DFT results

Q: What does r²SCAN give for the Sc₅Rh₂In₄(010) surface (Pbam, #55)?
A: The surface energy σ is 1.36 J m⁻².